Relaxed structures from a DFT study of C on Si's site near the interface of nitrided SiO2 on the polar faces of 4H-SiC

They can include metastable forms and reference structures, such as a clean host or a free molecule. Learned potentials proposed many of the starting structures, and made any amorphous part.

A periodic cell (C84H3N13O62Si121, charge -2), relaxed in r2SCAN:
283
Lattice="11.0972 0 0 -0.4268 11.089 0 -0.4669 -0.38 26.8402" pbc="T T T"
Si 5.138 7.853 0.309
C 8.029 0.722 0.575
C 3.285 7.269 0.617
C 2.072 2.08 0.738
C 6.372 6.57 0.692
C 0.218 7.974 0.721
C 10.172 2.958 0.819
N 5.455 9.606 0.788
N 5.047 1.406 0.94
C 1.243 5.081 0.898
N 8.4 8.821 0.891
N 2.492 10.267 0.949
N 10.58 10.989 0.921
N 7.142 3.642 0.984
N 4.225 4.316 0.959
N 9.279 5.835 1.015
Si 9.765 1.154 1.329
Si 5.895 4.919 1.335
Si 7.98 7.079 1.331
Si 2.053 8.554 1.331
Si 10.057 9.304 1.328
Si 7.118 10.011 1.269
Si 1.619 0.335 1.378
Si 6.718 1.95 1.362
Si 3.814 2.628 1.375
Si 0.801 3.359 1.45
Si 8.804 4.163 1.44
Si 2.996 5.549 1.433
Si 4.198 10.75 1.36
Si -0.146 6.268 1.49
C 9.712 1.151 3.236
C 2.017 8.517 3.237
C 10.144 9.263 3.238
C 7.144 10.044 3.199
C 1.61 0.396 3.268
C 6.739 1.88 3.259
C 3.744 2.617 3.273
C 0.775 3.351 3.317
C 8.861 4.108 3.316
C 5.88 4.861 3.273
C 2.913 5.585 3.309
C -0.095 6.309 3.342
C 8.005 7.08 3.264
C 4.175 10.748 3.256
C 4.997 7.803 3.381
Si 6.674 8.29 3.844
Si 6.299 0.155 3.88
Si 3.328 0.886 3.889
Si 0.328 1.621 3.895
Si 8.432 2.377 3.895
Si 5.463 3.139 3.883
Si 2.488 3.859 3.918
Si 10.57 4.583 3.931
Si 7.567 5.364 3.902
Si 4.625 6.123 3.902
Si 1.625 6.808 3.91
Si 9.692 7.553 3.901
Si 3.763 8.997 3.871
Si 0.75 9.748 3.877
Si 8.847 10.499 3.853
C 6.295 0.152 5.798
C 3.312 0.894 5.798
C 0.321 1.623 5.796
C 8.434 2.368 5.8
C 5.457 3.111 5.795
C 2.467 3.851 5.814
C 10.571 4.586 5.82
C 7.576 5.343 5.81
C 4.597 6.055 5.827
C 1.613 6.81 5.816
C 9.71 7.552 5.807
C 6.736 8.302 5.8
C 3.709 9.042 5.815
C 0.744 9.754 5.788
C 8.854 10.499 5.771
Si 1.605 0.385 6.398
Si 9.708 1.125 6.396
Si 6.724 1.874 6.412
Si 3.752 2.619 6.407
Si 0.758 3.352 6.412
Si 8.849 4.106 6.405
Si 5.869 4.841 6.423
Si 2.904 5.578 6.422
Si -0.104 6.324 6.411
Si 7.997 7.071 6.419
Si 5.013 7.8 6.383
Si 2.029 8.536 6.431
Si 10.134 9.273 6.409
Si 7.147 10.006 6.41
Si 4.155 10.744 6.421
C 1.603 0.379 8.294
C 9.707 1.119 8.29
C 6.724 1.878 8.321
C 3.751 2.619 8.304
C 0.754 3.351 8.308
C 8.845 4.103 8.294
C 5.869 4.833 8.331
C 2.891 5.576 8.318
C -0.116 6.323 8.305
C 8 7.056 8.332
C 5.008 7.792 8.319
C 2.017 8.524 8.346
C 10.135 9.274 8.321
C 7.143 10.012 8.322
C 4.157 10.747 8.335
Si -0.1 -0.093 8.937
Si 8.001 0.643 8.939
Si 5.015 1.381 8.946
Si 2.053 2.094 8.893
Si 10.11 2.853 8.873
Si 7.148 3.608 8.941
Si 1.18 5.111 8.901
Si 9.283 5.819 8.938
Si 6.285 6.563 8.946
Si 8.426 8.785 8.944
Si 5.435 9.506 8.948
Si 4.162 4.343 8.953
Si 3.307 7.295 8.961
Si 0.307 8.035 8.96
Si 2.447 10.247 8.961
C 10.1 2.848 10.734
C 8.002 0.646 10.849
C 2.057 2.08 10.766
C 7.152 3.609 10.849
C 1.177 5.118 10.775
C -0.097 -0.086 10.857
C 5.006 1.379 10.854
C 4.159 4.341 10.877
C 9.285 5.812 10.855
C 6.287 6.558 10.859
C 3.292 7.283 10.886
C 0.291 8.028 10.883
C 8.428 8.79 10.851
C 5.426 9.495 10.865
C 2.435 10.239 10.887
Si 0.745 3.346 11.167
Si 9.721 1.155 11.446
Si 8.878 4.075 11.449
Si 8.001 7.058 11.448
Si 1.601 0.405 11.51
Si 6.713 1.884 11.451
Si 3.717 2.612 11.473
Si 5.877 4.834 11.488
Si 2.857 5.554 11.505
Si -0.109 6.287 11.502
Si 4.998 7.764 11.507
Si 1.996 8.505 11.506
Si 10.129 9.291 11.488
Si 7.132 10.01 11.462
Si 4.152 10.735 11.473
C 0.745 3.337 12.896
C 6.694 1.892 13.328
C 8.006 7.066 13.322
C 9.735 1.18 13.355
C 3.697 2.619 13.392
C 8.91 4.059 13.38
C 5.913 4.84 13.415
C 4.977 7.732 13.444
C 1.974 8.492 13.406
C 10.121 9.32 13.41
C 7.121 10.017 13.358
C 4.144 10.717 13.374
C 1.599 0.424 13.517
C 2.834 5.513 13.461
C -0.12 6.261 13.472
Si 0.367 1.847 13.918
Si 8.416 2.367 13.942
Si 2.223 3.744 13.911
Si -0.366 4.391 13.92
Si 7.67 5.339 13.943
Si 6.264 0.165 13.954
Si 3.341 0.894 14.02
Si 5.432 3.134 14.002
Si 9.683 7.59 13.976
Si 6.709 8.274 13.989
Si 3.69 8.99 13.959
Si 8.814 10.563 13.959
Si 4.563 5.971 14.078
Si 1.571 6.736 14.118
Si 0.724 9.753 14.093
C 0.742 3.309 15.219
H 6.727 8.272 15.472
O 8.394 2.197 15.588
O 7.953 5.461 15.565
O 3.486 8.944 15.59
O 8.563 10.746 15.6
N 6.307 0.408 15.702
O 3.642 0.972 15.65
O 4.569 5.685 15.727
N 9.506 7.782 15.694
N 5.386 3.103 15.77
N 1.621 6.799 15.915
N 0.734 9.439 15.852
Si 7.926 0.758 16.205
Si 5.066 1.462 16.3
H 0.725 3.284 16.309
Si 2.128 8.443 16.327
Si 8.982 6.332 16.459
Si -0.632 8.789 16.721
Si 5.028 4.491 16.751
O 10.348 5.457 16.756
Si 0.594 6.275 17.242
O 6.146 5.149 17.739
O 7.902 0.866 17.785
O 8.215 6.787 17.782
O 0.008 7.708 17.767
O 9.722 9.694 17.843
O 4.912 1.504 17.917
O 3.932 3.929 17.855
O 2.574 8.424 17.861
Si 6.873 6.34 18.552
Si 3.981 2.566 18.747
O 1.096 5.679 18.695
O 5.917 7.644 18.704
O 0.255 0.656 18.789
O 2.481 1.987 18.886
Si 9.982 10.489 19.222
Si 7.585 0.368 19.28
O 6.01 10.306 19.315
Si 2.439 8.865 19.396
O 2.059 10.439 19.386
Si 1.693 0.758 19.537
O 8.978 -0.225 19.803
Si 5.512 8.81 19.759
O 7.428 5.816 19.966
O 3.922 8.774 20.025
O 7.33 1.702 20.145
Si 0.65 6.394 20.131
O 1.383 7.87 20.133
O 4.561 2.712 20.234
O 10.106 6.205 20.301
O -0.391 9.856 20.562
Si 8.742 5.467 20.85
O 8.87 3.833 20.861
O 1.381 0.934 21.127
O 6.228 8.412 21.14
Si 7.845 2.667 21.356
O 1.237 5.714 21.479
Si 5.066 2.552 21.761
Si 0.198 10.743 21.821
O 6.469 3.368 21.876
O 5.393 1.032 22.219
O 7.643 10.325 22.176
O 8.36 5.919 22.345
O 8.544 1.775 22.507
Si 6.613 9.139 22.521
O 3.898 3.086 22.72
O 10.514 0.116 22.758
O 1.27 9.988 22.755
Si 8.947 0.289 23.029
Si 1.363 5.856 23.094
O 5.317 9.756 23.24
O 2.556 6.891 23.483
O 7.295 8.062 23.461
Si 5.293 0.172 23.603
O 1.819 4.408 23.634
Si 7.577 6.5 23.63
O 6.074 5.847 23.846
O -0.052 6.24 23.789
O 3.749 0.101 23.987
Si 3.182 3.671 24.039
Si 1.977 10.334 24.192
C 5.603 4.742 24.428
O 8.63 -0.065 24.582
O 4.258 4.811 24.57
O 6.192 0.791 24.801
O 6.254 3.796 24.752
O 8.562 6.416 24.87
Si 2.955 7.513 24.94
O 2.253 8.966 24.942
O 1.482 0.182 25.109
O 2.716 2.545 25.089
Si 10.113 6.066 25.136
O 0.016 2.214 25.219
O 8.381 2.286 25.338
O 10.033 4.47 25.437
O 4.47 7.667 25.466
Si 7.651 0.829 25.557
Si 1.468 1.684 25.718
Si 9.787 2.918 25.848
O 2.267 6.585 26.089
O -0.396 7.206 26.145
H 0.816 4.709 26.649

A periodic cell (C84H3N13O62Si121, charge -1, net moment 1 μB), relaxed in r2SCAN:
283
Lattice="11.0972 0 0 -0.4268 11.089 0 -0.4669 -0.38 26.8402" pbc="T T T"
Si 5.084 7.899 0.329
C 8.017 0.725 0.569
C 3.258 7.28 0.614
C 2.06 2.085 0.733
C 0.201 7.978 0.709
C 10.159 2.965 0.815
C 6.317 6.616 0.839
N 5.435 9.618 0.793
N 5.034 1.411 0.934
C 1.231 5.084 0.891
N 8.39 8.821 0.897
N 2.478 10.274 0.945
N 10.569 10.994 0.916
N 7.125 3.651 0.989
N 4.215 4.318 0.963
N 9.255 5.848 1.015
Si 9.755 1.16 1.326
Si 2.027 8.564 1.322
Si 10.056 9.314 1.325
Si 7.11 10.023 1.269
Si 1.607 0.344 1.373
Si 6.707 1.945 1.358
Si 3.796 2.624 1.374
Si 0.79 3.36 1.445
Si 8.795 4.164 1.442
Si 5.866 4.872 1.384
Si 2.978 5.553 1.429
Si 8.015 7.106 1.385
Si 4.177 10.768 1.355
Si -0.153 6.273 1.483
C 9.708 1.153 3.231
C 2.016 8.515 3.227
C 10.144 9.262 3.233
C 7.143 10.044 3.196
C 4.172 10.748 3.247
C 1.605 0.397 3.263
C 6.736 1.876 3.253
C 3.74 2.615 3.27
C 0.771 3.351 3.311
C 8.858 4.107 3.314
C 5.881 4.849 3.29
C 2.912 5.584 3.302
C -0.096 6.308 3.334
C 8.013 7.078 3.286
C 5.023 7.784 3.36
Si 6.298 0.155 3.881
Si 3.32 0.885 3.89
Si 0.325 1.622 3.895
Si 8.43 2.374 3.897
Si 5.458 3.12 3.894
Si 2.482 3.854 3.918
Si 10.57 4.581 3.932
Si 7.573 5.354 3.918
Si 4.62 6.092 3.91
Si 1.622 6.805 3.909
Si 9.707 7.554 3.914
Si 6.705 8.298 3.859
Si 3.752 9.005 3.854
Si 0.749 9.752 3.877
Si 8.85 10.503 3.855
C 6.296 0.15 5.792
C 3.313 0.889 5.793
C 0.321 1.621 5.792
C 8.433 2.366 5.796
C 5.455 3.108 5.796
C 2.468 3.848 5.809
C 10.57 4.584 5.817
C 7.577 5.34 5.813
C 4.599 6.059 5.821
C 1.612 6.806 5.809
C 9.713 7.551 5.808
C 6.731 8.299 5.796
C 3.723 9.027 5.792
C 0.748 9.751 5.783
C 8.855 10.497 5.768
Si 1.605 0.383 6.4
Si 9.709 1.124 6.399
Si 6.726 1.872 6.418
Si 3.751 2.615 6.412
Si 0.757 3.35 6.414
Si 8.851 4.101 6.411
Si 5.871 4.836 6.429
Si 2.9 5.575 6.424
Si -0.104 6.32 6.416
Si 8 7.066 6.425
Si 5.016 7.796 6.404
Si 2.031 8.53 6.427
Si 10.138 9.272 6.414
Si 7.149 10.009 6.413
Si 4.159 10.741 6.416
C 1.603 0.377 8.29
C 9.708 1.117 8.287
C 6.724 1.875 8.318
C 3.751 2.616 8.301
C 0.754 3.349 8.304
C 8.846 4.101 8.292
C 5.868 4.831 8.327
C 2.893 5.574 8.312
C -0.114 6.32 8.302
C 8.001 7.055 8.329
C 5.01 7.789 8.319
C 2.022 8.523 8.336
C 10.137 9.273 8.318
C 7.145 10.009 8.317
C 4.157 10.741 8.325
Si -0.099 -0.094 8.94
Si 8.003 0.641 8.941
Si 5.015 1.378 8.946
Si 2.053 2.091 8.895
Si 10.111 2.85 8.876
Si 7.149 3.604 8.944
Si 1.181 5.107 8.903
Si 9.285 5.817 8.942
Si 8.429 8.783 8.947
Si 4.162 4.34 8.956
Si 6.288 6.56 8.95
Si 3.307 7.292 8.963
Si 0.309 8.034 8.96
Si 5.436 9.505 8.951
Si 2.448 10.246 8.961
C 10.101 2.846 10.732
C 8.003 0.644 10.846
C 5.006 1.375 10.849
C 2.058 2.078 10.763
C 7.153 3.607 10.846
C 1.179 5.116 10.771
C 8.429 8.788 10.849
C -0.096 -0.087 10.854
C 4.16 4.338 10.873
C 9.286 5.81 10.852
C 6.288 6.555 10.856
C 3.293 7.281 10.882
C 0.293 8.027 10.878
C 5.428 9.494 10.861
C 2.436 10.238 10.882
Si 0.746 3.344 11.168
Si 9.723 1.154 11.448
Si 8.003 7.057 11.45
Si 1.603 0.403 11.512
Si 6.714 1.882 11.452
Si 3.718 2.609 11.473
Si 8.879 4.073 11.451
Si 5.878 4.832 11.49
Si 2.858 5.551 11.506
Si -0.107 6.286 11.504
Si 4.999 7.762 11.508
Si 1.997 8.504 11.506
Si 10.131 9.29 11.489
Si 7.133 10.008 11.464
Si 4.153 10.734 11.474
C 0.746 3.336 12.895
C 6.695 1.89 13.326
C 8.008 7.065 13.32
C 9.737 1.179 13.353
C 3.699 2.617 13.388
C 8.912 4.058 13.378
C 5.915 4.838 13.412
C 4.978 7.731 13.439
C 1.976 8.491 13.401
C 10.122 9.319 13.406
C 7.122 10.016 13.356
C 4.145 10.716 13.371
C 1.601 0.423 13.512
C 2.835 5.512 13.456
C -0.119 6.26 13.468
Si 0.369 1.846 13.918
Si 8.416 2.365 13.943
Si 2.224 3.743 13.911
Si -0.364 4.389 13.92
Si 7.672 5.338 13.943
Si 6.265 0.164 13.955
Si 3.342 0.893 14.019
Si 5.433 3.133 14.002
Si 9.684 7.589 13.977
Si 6.71 8.272 13.989
Si 3.692 8.989 13.957
Si 8.815 10.561 13.96
Si 4.564 5.97 14.076
Si 1.573 6.736 14.116
Si 0.725 9.752 14.092
C 0.744 3.307 15.218
H 6.726 8.269 15.471
O 3.643 0.971 15.648
O 8.395 2.196 15.587
O 7.955 5.461 15.563
O 3.488 8.944 15.585
O 8.563 10.745 15.599
N 6.308 0.408 15.702
O 4.568 5.684 15.723
N 9.507 7.783 15.692
N 5.386 3.103 15.767
N 0.736 9.438 15.848
N 1.625 6.8 15.909
Si 7.927 0.757 16.207
Si 5.065 1.462 16.301
H 0.728 3.282 16.307
Si 2.131 8.444 16.324
Si 8.985 6.332 16.458
Si 5.026 4.492 16.749
O 10.352 5.456 16.747
Si -0.63 8.79 16.721
Si 0.598 6.274 17.235
O 6.144 5.151 17.735
O 7.904 0.865 17.788
O 8.22 6.783 17.782
O 0.011 7.706 17.763
O 9.73 9.698 17.843
O 4.91 1.505 17.918
O 3.929 3.93 17.85
O 2.577 8.428 17.857
Si 6.874 6.34 18.548
Si 3.985 2.572 18.748
O 1.103 5.678 18.686
O 5.925 7.647 18.705
O 0.261 0.659 18.805
O 2.489 1.993 18.914
Si 9.988 10.489 19.225
Si 7.591 0.369 19.284
O 6.016 10.308 19.324
Si 2.444 8.867 19.392
O 2.064 10.44 19.39
Si 1.699 0.758 19.551
O 8.984 -0.224 19.808
Si 5.515 8.812 19.759
O 7.428 5.81 19.962
O 3.925 8.773 20.024
Si 0.654 6.398 20.117
O 1.389 7.87 20.129
O 7.339 1.705 20.152
O 4.586 2.734 20.228
O 10.111 6.207 20.286
O -0.39 9.845 20.564
Si 8.749 5.468 20.834
O 8.88 3.836 20.865
O 1.388 0.918 21.145
O 6.221 8.41 21.147
Si 7.861 2.667 21.36
O 1.235 5.718 21.471
Si 5.083 2.549 21.751
Si 0.2 10.723 21.825
O 6.486 3.359 21.906
O 5.406 1.022 22.196
O 7.63 10.334 22.18
O 8.375 5.934 22.331
O 8.569 1.777 22.51
Si 6.605 9.143 22.521
O 3.915 3.065 22.723
O 10.518 0.088 22.771
O 1.268 9.964 22.768
Si 8.953 0.285 23.025
Si 1.36 5.854 23.081
O 5.312 9.754 23.258
O 2.552 6.89 23.485
O 7.295 8.07 23.466
Si 5.292 0.179 23.585
O 1.821 4.406 23.619
Si 7.578 6.506 23.602
O 6.067 5.848 23.799
O -0.053 6.237 23.788
O 3.745 0.132 23.963
Si 3.183 3.666 24.022
Si 1.992 10.339 24.183
C 5.604 4.775 24.443
O 4.255 4.815 24.547
O 8.627 -0.061 24.584
O 6.182 0.809 24.791
O 6.274 3.889 24.882
O 8.542 6.402 24.864
Si 2.967 7.507 24.93
O 2.33 8.987 24.947
O 1.495 0.176 25.116
O 2.711 2.557 25.092
Si 10.101 6.067 25.121
O 0.008 2.208 25.217
O 8.368 2.295 25.339
O 10.028 4.475 25.447
Si 7.641 0.835 25.54
O 4.488 7.611 25.488
Si 1.465 1.685 25.706
Si 9.779 2.919 25.838
O 2.254 6.604 26.089
O -0.415 7.21 26.138
H 0.806 4.71 26.641

A periodic cell (C84H3N13O62Si121), relaxed in r2SCAN:
283
Lattice="11.0972 0 0 -0.4268 11.089 0 -0.4669 -0.38 26.8402" pbc="T T T"
C 7.997 0.746 0.545
Si 5.014 7.929 0.452
C 6.333 6.489 0.601
C 3.215 7.274 0.623
C 2.035 2.086 0.728
C 0.19 7.987 0.7
C 10.139 2.974 0.778
N 5.416 9.645 0.788
N 5.004 1.41 0.924
N 7.087 3.638 0.941
C 1.205 5.083 0.871
N 8.36 8.811 0.868
N 2.451 10.275 0.941
N 10.542 10.997 0.894
N 4.172 4.3 0.979
N 9.237 5.846 0.981
Si 9.734 1.166 1.309
Si 6.678 1.929 1.35
Si 1.994 8.571 1.335
Si 10.035 9.318 1.309
Si 7.092 10.038 1.253
Si 1.579 0.343 1.366
Si 3.758 2.608 1.389
Si 0.765 3.361 1.436
Si 8.776 4.16 1.424
Si 5.816 4.795 1.417
Si 2.938 5.547 1.44
Si 8.031 7.102 1.37
Si 4.144 10.778 1.361
Si -0.168 6.277 1.466
C 9.682 1.157 3.209
C 6.707 1.882 3.237
C 7.959 7.074 3.241
C 4.988 7.782 3.209
C 1.986 8.515 3.223
C 10.113 9.263 3.211
C 7.118 10.051 3.172
C 4.143 10.748 3.24
C 1.575 0.397 3.251
C 3.709 2.609 3.27
C 0.742 3.353 3.296
C 8.827 4.107 3.287
C 5.85 4.858 3.276
C 2.876 5.583 3.298
C -0.131 6.308 3.313
Si 6.644 8.301 3.822
Si 3.739 8.989 3.83
Si 8.823 10.506 3.841
Si 6.27 0.157 3.871
Si 3.289 0.878 3.892
Si 0.298 1.622 3.887
Si 8.403 2.373 3.885
Si 5.424 3.117 3.892
Si 2.452 3.853 3.917
Si 10.541 4.581 3.919
Si 7.546 5.352 3.905
Si 4.586 6.123 3.886
Si 1.588 6.807 3.904
Si 9.67 7.557 3.89
Si 0.72 9.753 3.871
C 8.829 10.498 5.749
C 6.272 0.153 5.775
C 3.287 0.886 5.786
C 0.296 1.622 5.778
C 8.408 2.368 5.779
C 5.43 3.111 5.782
C 2.442 3.848 5.799
C 10.543 4.584 5.798
C 7.551 5.341 5.79
C 4.574 6.067 5.793
C 1.583 6.806 5.796
C 9.679 7.551 5.781
C 6.698 8.299 5.76
C 3.703 9.022 5.767
C 0.721 9.75 5.769
Si 1.578 0.382 6.394
Si 9.685 1.124 6.389
Si 6.702 1.873 6.408
Si 3.724 2.614 6.406
Si 0.731 3.35 6.406
Si 8.826 4.102 6.4
Si 5.843 4.842 6.415
Si 2.876 5.578 6.412
Si -0.133 6.321 6.403
Si 7.968 7.069 6.407
Si 4.991 7.797 6.397
Si 2.009 8.53 6.414
Si 10.11 9.272 6.4
Si 7.122 10.007 6.396
Si 4.136 10.736 6.405
C 1.581 0.376 8.279
C 9.686 1.116 8.272
C 6.702 1.874 8.303
C 3.731 2.615 8.289
C 0.732 3.349 8.29
C 8.823 4.101 8.277
C 5.846 4.833 8.31
C 2.873 5.574 8.297
C -0.137 6.321 8.285
C 7.977 7.055 8.308
C 4.989 7.789 8.305
C 2.002 8.523 8.32
C 10.115 9.271 8.301
C 7.123 10.006 8.298
C 4.137 10.739 8.31
Si -0.12 -0.096 8.929
Si 7.982 0.639 8.928
Si 4.994 1.376 8.936
Si 2.032 2.09 8.886
Si 10.09 2.85 8.864
Si 7.127 3.604 8.933
Si 4.141 4.339 8.947
Si 1.16 5.108 8.891
Si 9.263 5.818 8.929
Si 6.268 6.559 8.941
Si 0.29 8.033 8.947
Si 8.407 8.783 8.934
Si 5.416 9.504 8.941
Si 3.286 7.292 8.954
Si 2.428 10.245 8.952
C 10.084 2.845 10.717
C -0.111 -0.09 10.841
C 7.985 0.642 10.83
C 4.989 1.373 10.838
C 2.042 2.076 10.752
C 7.135 3.605 10.833
C 1.163 5.115 10.758
C 9.269 5.81 10.837
C 6.273 6.554 10.845
C 8.413 8.787 10.835
C 5.411 9.492 10.85
C 4.144 4.337 10.863
C 3.277 7.279 10.87
C 0.278 8.025 10.864
C 2.421 10.236 10.872
Si 0.73 3.343 11.156
Si 9.707 1.152 11.433
Si 6.697 1.88 11.442
Si 8.863 4.073 11.438
Si 7.988 7.056 11.442
Si 1.588 0.402 11.505
Si 3.702 2.607 11.466
Si 5.863 4.83 11.483
Si 2.843 5.55 11.498
Si -0.123 6.285 11.493
Si 4.984 7.76 11.499
Si 1.982 8.502 11.497
Si 10.117 9.286 11.477
Si 7.117 10.007 11.454
Si 4.138 10.733 11.468
C 0.734 3.334 12.883
C 9.725 1.176 13.334
C 6.682 1.887 13.316
C 7.998 7.064 13.313
C 7.11 10.015 13.345
C 3.686 2.614 13.383
C 8.9 4.056 13.361
C 5.904 4.836 13.406
C 2.825 5.509 13.448
C 4.968 7.728 13.43
C 1.965 8.489 13.392
C 10.114 9.314 13.393
C 4.135 10.716 13.366
C 1.59 0.421 13.508
C -0.13 6.258 13.458
Si 0.355 1.843 13.906
Si 8.406 2.364 13.924
Si 2.211 3.74 13.901
Si -0.377 4.387 13.907
Si 7.665 5.336 13.935
Si 3.682 8.987 13.947
Si 8.809 10.556 13.938
Si 6.255 0.163 13.952
Si 3.333 0.891 14.022
Si 5.421 3.129 13.994
Si 9.676 7.588 13.972
Si 6.699 8.271 13.98
Si 4.555 5.968 14.072
Si 1.563 6.733 14.105
Si 0.715 9.749 14.086
C 0.728 3.304 15.206
H 6.716 8.27 15.462
O 8.395 2.192 15.567
O 7.969 5.456 15.553
O 3.485 8.943 15.577
O 8.572 10.732 15.578
N 6.309 0.409 15.705
O 3.644 0.967 15.654
O 4.571 5.685 15.722
N 9.512 7.779 15.692
N 5.374 3.098 15.76
N 0.732 9.435 15.845
N 1.624 6.796 15.898
Si 7.941 0.748 16.179
Si 5.064 1.464 16.31
H 0.709 3.279 16.295
Si 2.128 8.44 16.31
Si 8.999 6.323 16.451
Si 5.024 4.484 16.741
Si -0.625 8.784 16.729
O 10.364 5.446 16.756
Si 0.611 6.267 17.231
O 6.173 5.098 17.722
O 7.982 0.832 17.761
O 8.233 6.77 17.779
O 0.016 7.692 17.768
O 2.573 8.413 17.846
O 4.925 1.534 17.937
O 3.926 3.943 17.858
O 9.758 9.698 17.869
Si 6.907 6.276 18.541
O 1.152 5.664 18.675
O 5.927 7.556 18.726
Si 3.992 2.596 18.77
O 0.237 0.673 18.875
O 2.508 1.981 18.938
Si 7.594 0.306 19.219
O 6.009 10.258 19.198
Si 9.982 10.476 19.264
Si 2.442 8.851 19.378
O 2.041 10.418 19.383
Si 1.705 0.751 19.567
Si 5.514 8.783 19.7
O 8.523 10.795 19.842
O 7.51 5.696 19.927
O 3.93 8.759 19.998
O 7.302 1.64 20.083
Si 0.732 6.346 20.125
O 1.402 7.847 20.137
O 4.55 2.823 20.277
O 10.201 6.082 20.327
O -0.387 9.848 20.612
O 8.975 3.69 20.837
Si 8.825 5.325 20.792
O 6.243 8.463 21.09
O 1.443 0.905 21.174
Si 7.915 2.534 21.293
O 1.383 5.696 21.484
Si 5.154 2.612 21.756
O 6.609 3.313 21.869
Si 0.252 10.715 21.852
O 5.36 1.056 22.163
O 8.415 5.78 22.296
O 8.515 1.534 22.416
O 7.933 9.927 22.374
Si 6.621 9.013 22.535
O 1.332 9.943 22.779
O 10.615 0.1 22.852
O 4.198 3.247 22.897
Si 9.033 0.134 23.061
Si 1.539 5.899 23.082
O 5.446 9.837 23.253
O 6.836 7.699 23.422
O 2.698 6.979 23.487
Si 5.331 0.228 23.56
Si 7.637 6.341 23.561
O 2.111 4.536 23.738
O 0.114 6.231 23.787
O 6.361 5.232 23.921
O 3.801 0.118 23.985
Si 3.391 3.708 24.187
Si 2.025 10.362 24.192
O 8.653 -0.032 24.636
O 6.203 0.93 24.747
O 8.701 6.588 24.711
C 5.696 5.21 25.027
Si 2.987 7.568 24.976
O 2.331 9.03 25.011
O 1.519 0.236 25.078
O 2.798 2.571 25.149
O 4.539 4.646 25.104
Si 10.203 6.119 25.071
O 0.052 2.302 25.2
O 8.351 2.383 25.285
O 9.988 4.535 25.401
Si 7.648 0.896 25.524
O 4.494 7.615 25.571
Si 1.489 1.723 25.707
Si 9.788 2.97 25.806
O 6.31 5.743 26.019
O 2.26 6.604 26.078
O -0.367 7.242 26.124
H 0.795 4.71 26.622
